DFT results

Compound	Space group	Case	Functional	μ(Cd) [μ_B]
cubic nickel (Ni)	Fm3̄m, #225	solute element Cd at the (111)-oriented free surface, vicinal (332) face without reconstruction, 11.3 Å terraces separated by close-packed B ledges (triangular microfacets), one ledge-attached Cd adatom per 7.3 Å of ledge	PBEsol	0.0